Computed values

Q: What does r2SCAN give for an O atom (bonded to 3 In and 1 Ga; 2.56 Å from the defect) at interstitial H (charge -1; as H on metal; nearest metals In at 1.8 Å, In at 1.8 Å, Ga at 2.7 Å, Ga at 3.1 Å and In at 3.2 Å) in amorphous-phase InGaZnO4 (remark: not checked against measurements; a learned potential made the glass; usually not the lowest form at this charge; without the cell's charged background, about 0.2 eV higher per unit of positive charge; with the core hole its sign may differ)?
A: The O 1s binding energy shift in the initial-state approximation, relative to the O mean in the pristine film is -0.29 eV and the initial-state contribution to the O 1s binding energy shift, referenced to the same atom with no defect present is -0.26 eV.

Task: estimate the r2SCAN result for an O atom (bonded to 1 In and 2 Zn; 3.45 Å from the defect) at an O vacancy holding one H (charge +1; as H on metal; the missing O was bonded to 1 Ga and 2 Zn; nearest metals Ga at 1.8 Å, Zn at 2.0 Å, Zn at 2.3 Å, Zn at 2.9 Å and Zn at 3.2 Å) in amorphous oxide with a metal composition of In:Ga:Zn = 5:1:3 (remark: not checked against measurements; a learned potential made the glass; without the cell's charged background, about 0.2 eV higher per unit of positive charge; with the core hole its sign may differ).
Answer: O 1s binding energy shift in the initial-state approximation, relative to the O mean in the pristine film -0.54 eV and initial-state contribution to the O 1s binding energy shift, referenced to the same atom with no defect present 0.04 eV

Task: estimate the r2SCAN result for an O atom (bonded to 1 Ga and 3 Zn; 3.74 Å from the defect) at interstitial H (charge -1; as a hydroxyl; nearest metals Ga at 2.4 Å, Ga at 2.7 Å, In at 2.7 Å, Ga at 2.8 Å and Ga at 3.1 Å) in amorphous oxide with a metal composition of In:Ga:Zn = 2:1:1 (remark: not checked against measurements; a learned potential made the glass; the structure isn't a minimum in HSE06; it may ionize in a larger cell; metals trap two of the electrons, and in HSE06 such forms are almost never as stable as charge +1; without the cell's charged background, about 0.2 eV higher per unit of positive charge; with the core hole its sign may differ).
Answer: O 1s binding energy shift in the initial-state approximation, relative to the O mean in the pristine film 0.42 eV and initial-state contribution to the O 1s binding energy shift, referenced to the same atom with no defect present -0.11 eV

Q: What does r2SCAN give for an O atom (bonded to 3 In; 1.78 Å from the defect) at interstitial H (charge +1; as a hydroxyl; nearest metals Zn at 2.3 Å, Zn at 2.4 Å, Zn at 2.8 Å, In at 2.9 Å and Zn at 2.9 Å) in amorphous In-Ga-Zn oxide (In:Ga:Zn = 4:2:3) (remark: not checked against measurements; a learned potential made the glass; without the cell's charged background, about 0.2 eV higher per unit of positive charge; with the core hole its sign may differ)?
A: The O 1s binding energy shift in the initial-state approximation, relative to the O mean in the pristine film is 0.05 eV and the initial-state contribution to the O 1s binding energy shift, referenced to the same atom with no defect present is 0.23 eV.

Q: What does r2SCAN give for an O atom (bonded to 2 In, 1 Ga and 1 Zn; 2.70 Å from the defect) at an O vacancy (charge 0; the missing O was bonded to 2 In and 1 Ga; nearest metals In at 2.0 Å, In at 2.4 Å, Ga at 2.6 Å, Zn at 3.1 Å and In at 3.8 Å) in amorphous oxide with a metal composition of In:Ga:Zn = 1:1:2 (remark: not checked against measurements; a learned potential made the glass; with the core hole its sign may differ)?
A: The O 1s binding energy shift in the initial-state approximation, relative to the O mean in the pristine film is 0.62 eV and the initial-state contribution to the O 1s binding energy shift, referenced to the same atom with no defect present is 0.37 eV.

Q: What does r2SCAN give for an O atom (neighbours Ga at 1.94 Å (which has 5 O), Zn at 2.05 Å (4 O), In at 2.21 Å (5 O), In at 2.23 Å (6 O); 2.57 Å from the defect) at an O vacancy (charge +2; the missing O was bonded to 3 In and 1 Zn; nearest metals Zn at 2.1 Å, In at 2.4 Å, In at 2.7 Å, In at 2.8 Å and Ga at 3.2 Å) in amorphous oxide with a metal composition of In:Ga:Zn = 4:1:1 (remark: not checked against measurements; a learned potential made the glass; includes a lasting rearrangement of the glass; without the cell's charged background, about 0.2 eV higher per unit of positive charge; with the core hole its sign may differ)?
A: The O 1s binding energy shift in the initial-state approximation, relative to the O mean in the pristine film is 0.77 eV and the initial-state contribution to the O 1s binding energy shift, referenced to the same atom with no defect present is 0.58 eV.

Q: What does r2SCAN give for an O atom (bonded to 2 Ga and 1 Zn; 2.67 Å from the defect) at an O vacancy holding one H (charge -1; as H on metal; the missing O was bonded to 1 In and 2 Ga; nearest metals Ga at 1.8 Å, Ga at 1.8 Å, In at 2.1 Å, Ga at 3.6 Å and Ga at 3.6 Å) in amorphous oxide with a metal composition of In:Ga:Zn = 2:3:1 (remark: not checked against measurements; a learned potential made the glass; it may ionize in a larger cell; metals trap two of the electrons, and in HSE06 such forms are almost never as stable as charge +1; without the cell's charged background, about 0.2 eV higher per unit of positive charge; with the core hole its sign may differ)?
A: The O 1s binding energy shift in the initial-state approximation, relative to the O mean in the pristine film is -0.13 eV and the initial-state contribution to the O 1s binding energy shift, referenced to the same atom with no defect present is -0.21 eV.

Task: estimate the r2SCAN result for an O atom (bonded to 4 Zn; 3.49 Å from the defect) at an O vacancy (charge 0; the missing O was bonded to 2 In and 2 Zn; nearest metals Zn at 2.1 Å, In at 2.3 Å, Zn at 2.3 Å, In at 2.5 Å and Zn at 2.9 Å) in amorphous oxide with a metal composition of In:Ga:Zn = 5:1:6 (remark: not checked against measurements; a learned potential made the glass; it may ionize in a larger cell; with the core hole its sign may differ).
Answer: O 1s binding energy shift in the initial-state approximation, relative to the O mean in the pristine film 0.05 eV and initial-state contribution to the O 1s binding energy shift, referenced to the same atom with no defect present 0.15 eV

Q: What does r2SCAN give for an O atom (bonded to 4 Ga; 3.70 Å from the defect) at interstitial H (charge +1; as a hydroxyl; nearest metals Ga at 2.4 Å, Ga at 2.6 Å, Ga at 2.6 Å, Ga at 3.1 Å and Ga at 3.4 Å) in amorphous-phase Ga2O3 (remark: not checked against measurements; a learned potential made the glass; includes a lasting rearrangement of the glass; without the cell's charged background, about 0.2 eV higher per unit of positive charge; with the core hole its sign may differ)?
A: The O 1s binding energy shift in the initial-state approximation, relative to the O mean in the pristine film is 0.15 eV and the initial-state contribution to the O 1s binding energy shift, referenced to the same atom with no defect present is 0.02 eV.

Q: What does r2SCAN give for an O atom (bonded to 2 Ga; to 2 Ga and 1 Zn without the defect; 2.49 Å from the defect) at an O vacancy holding two H (charge +2; as one H on metal and a hydroxyl; the missing O was bonded to 3 Ga; nearest metals Ga at 1.6 Å, Ga at 2.0 Å, Ga at 2.7 Å, Ga at 3.4 Å and Ga at 3.4 Å) in amorphous gallium-zinc oxide (2:1 Ga:Zn) (remark: not checked against measurements; a learned potential made the glass; includes a lasting rearrangement of the glass; without the cell's charged background, about 0.2 eV higher per unit of positive charge; with the core hole its sign may differ)?
A: The O 1s binding energy shift in the initial-state approximation, relative to the O mean in the pristine film is -0.48 eV and the initial-state contribution to the O 1s binding energy shift, referenced to the same atom with no defect present is -0.02 eV.

Task: estimate the r2SCAN result for an O atom (bonded to 3 In and 1 Zn; 2.89 Å from the defect) at an O vacancy holding one H (charge -1; as H on metal; the missing O was bonded to 3 In; nearest metals In at 1.5 Å, In at 2.2 Å, Ga at 2.5 Å, In at 2.7 Å and In at 3.5 Å) in amorphous oxide with a metal composition of In:Ga:Zn = 3:1:2 (remark: not checked against measurements; a learned potential made the glass; it may ionize in a larger cell; metals trap two of the electrons, and in HSE06 such forms are almost never as stable as charge +1; includes a lasting rearrangement of the glass; without the cell's charged background, about 0.2 eV higher per unit of positive charge; with the core hole its sign may differ).
Answer: O 1s binding energy shift in the initial-state approximation, relative to the O mean in the pristine film 0.05 eV and initial-state contribution to the O 1s binding energy shift, referenced to the same atom with no defect present 0.14 eV

Task: estimate the r2SCAN result for an O atom (neighbours In at 2.02 Å (which has 6 O), In at 2.04 Å (5 O), In at 2.18 Å (6 O); 3.59 Å from the defect) at interstitial H (charge -1; as H on metal; nearest metals In at 1.8 Å, In at 2.2 Å, In at 2.8 Å, In at 3.4 Å and In at 3.5 Å) in amorphous-phase In2O3 (remark: not checked against measurements; a learned potential made the glass; usually not the lowest form at this charge; without the cell's charged background, about 0.2 eV higher per unit of positive charge; with the core hole its sign may differ).
Answer: O 1s binding energy shift in the initial-state approximation, relative to the O mean in the pristine film -0.49 eV and initial-state contribution to the O 1s binding energy shift, referenced to the same atom with no defect present -0.29 eV